DFT results

We ran r²SCAN on tetragonal Ni14CrW [P4/mmm] and found that its electric field gradient Vzz at W is -1.32 ×10²¹ V/m², its tungsten electric field gradient (EFG) asymmetry parameter is 0.00, its electric field gradient Vzz at Cr is 0.04 ×10²¹ V/m², its chromium electric field gradient (EFG) asymmetry parameter is 0.00, its abs(CQ) for Cr is 0.151 MHz and its maximum chromium nuclear quadrupole resonance (NQR) frequency is 0.076 MHz.
When orthorhombic GaRh2Sc2 [Immm] is calculated with r²SCAN, the electric field gradient Vzz at Ga is 13.9 ×10²¹ V/m², the gallium electric field gradient (EFG) asymmetry parameter is 0.65, the abs(CQ) for Ga is 57.4 MHz and the maximum gallium nuclear quadrupole resonance (NQR) frequency is 30.6 MHz.
We ran r²SCAN+rVV10 on K2AgAlAs2 [Ibam] and found that its electric field gradient Vzz at Al is 0.62 ×10²¹ V/m², its aluminum electric field gradient (EFG) asymmetry parameter is 0.97, its abs(CQ) for Al is 2.19 MHz, its maximum aluminum nuclear quadrupole resonance (NQR) frequency is 0.583 MHz, its electric field gradient Vzz at As is -1.50 ×10²¹ V/m² and its arsenic electric field gradient (EFG) asymmetry parameter is 0.09.
When monoclinic Ru6Nb5Zr [P2/m] is calculated with r²SCAN, the electric field gradient Vzz at Zr is 2.07 ×10²¹ V/m², the zirconium electric field gradient (EFG) asymmetry parameter is 0.83, the abs(CQ) for Zr is 8.82 MHz and the maximum zirconium nuclear quadrupole resonance (NQR) frequency is 2.40 MHz.
We ran r²SCAN on orthorhombic Sc3CSe2 [Immm] and found that its electric field gradient Vzz at C is 1.82 ×10²¹ V/m², its carbon electric field gradient (EFG) asymmetry parameter is 0.05, its electric field gradient Vzz at Se is 5.10 ×10²¹ V/m² and its selenium electric field gradient (EFG) asymmetry parameter is 0.00.
When RbHgCl2F [P21/m] is calculated with r²SCAN+rVV10, the electric field gradient Vzz at Rb is -3.97 ×10²¹ V/m², the rubidium electric field gradient (EFG) asymmetry parameter is 0.90, the abs(CQ) for Rb is 12.8 MHz, the maximum rubidium nuclear quadrupole resonance (NQR) frequency is 7.22 MHz, the electric field gradient Vzz at F is 12.5 ×10²¹ V/m² and the fluorine electric field gradient (EFG) asymmetry parameter is 0.10.
We ran r²SCAN on ZrAgZnIn [Pmmm] and found that its electric field gradient Vzz at Zr is -0.85 ×10²¹ V/m², its zirconium electric field gradient (EFG) asymmetry parameter is 0.39, its abs(CQ) for Zr is 3.62 MHz, its maximum zirconium nuclear quadrupole resonance (NQR) frequency is 1.06 MHz, its electric field gradient Vzz at Ag is 5.82 ×10²¹ V/m² and its silver electric field gradient (EFG) asymmetry parameter is 0.24.
When TbRu3B2 [P6/mmm] is calculated with r²SCAN, the electric field gradient Vzz at Ru is -6.70 ×10²¹ V/m², the ruthenium electric field gradient (EFG) asymmetry parameter is 0.81, the abs(CQ) for Ru is 74.5 MHz, the maximum ruthenium nuclear quadrupole resonance (NQR) frequency is 20.3 MHz, the electric field gradient Vzz at B is -0.16 ×10²¹ V/m² and the boron electric field gradient (EFG) asymmetry parameter is 0.00.
We ran r²SCAN on tetragonal ZnAuRhSc [I-4m2] and found that its electric field gradient Vzz at Zn is -1.83 ×10²¹ V/m², its zinc electric field gradient (EFG) asymmetry parameter is 0.00, its abs(CQ) for Zn is 5.40 MHz and its maximum zinc nuclear quadrupole resonance (NQR) frequency is 1.62 MHz.
We ran r²SCAN+rVV10 on KCmCl4 [P-1] and found that its electric field gradient Vzz at K is -0.72 ×10²¹ V/m², its potassium electric field gradient (EFG) asymmetry parameter is 0.79, its abs(CQ) for K is 1.04 MHz and its maximum potassium nuclear quadrupole resonance (NQR) frequency is 0.573 MHz.
When monoclinic Y2C2Te [C2/c] is calculated with r²SCAN, the electric field gradient Vzz at Y is -8.69 ×10²¹ V/m², the yttrium electric field gradient (EFG) asymmetry parameter is 0.28, the electric field gradient Vzz at C is -4.90 ×10²¹ V/m², the carbon electric field gradient (EFG) asymmetry parameter is 0.23, the electric field gradient Vzz at Te is 7.00 ×10²¹ V/m² and the tellurium electric field gradient (EFG) asymmetry parameter is 0.20.
When orthorhombic Ni5Ca2Si4 [Fmmm] is calculated with r²SCAN, the electric field gradient Vzz at Ca is 1.64 ×10²¹ V/m², the calcium electric field gradient (EFG) asymmetry parameter is 0.56, the abs(CQ) for Ca is 1.62 MHz, the maximum calcium nuclear quadrupole resonance (NQR) frequency is 0.336 MHz, the electric field gradient Vzz at Si is -4.51 ×10²¹ V/m² and the silicon electric field gradient (EFG) asymmetry parameter is 0.65.
When monoclinic OsAg3Br6Cl2 [C2/m] is calculated with r²SCAN+rVV10, the electric field gradient Vzz at Cl is -12.0 ×10²¹ V/m², the chlorine electric field gradient (EFG) asymmetry parameter is 0.73, the abs(CQ) for Cl is 23.7 MHz and the maximum chlorine nuclear quadrupole resonance (NQR) frequency is 12.8 MHz.
We ran r²SCAN+rVV10 on orthorhombic ScTeSe [Cmcm] and found that its electric field gradient Vzz at Sc is 1.07 ×10²¹ V/m², its scandium electric field gradient (EFG) asymmetry parameter is 0.01, its abs(CQ) for Sc is 5.67 MHz, its maximum scandium nuclear quadrupole resonance (NQR) frequency is 1.22 MHz, its electric field gradient Vzz at Te is 62.1 ×10²¹ V/m² and its tellurium electric field gradient (EFG) asymmetry parameter is 0.31.
We ran r²SCAN on Sr3Pd4Sn2 [C2/m] and found that its electric field gradient Vzz at Sn is 9.50 ×10²¹ V/m² and its tin electric field gradient (EFG) asymmetry parameter is 0.14.
We ran r²SCAN+rVV10 on KAgScTe3 [P21/m] and found that its electric field gradient Vzz at K is -0.47 ×10²¹ V/m², its potassium electric field gradient (EFG) asymmetry parameter is 0.18, its abs(CQ) for K is 0.692 MHz, its maximum potassium nuclear quadrupole resonance (NQR) frequency is 0.348 MHz, its electric field gradient Vzz at Ag is -3.68 ×10²¹ V/m² and its silver electric field gradient (EFG) asymmetry parameter is 0.14.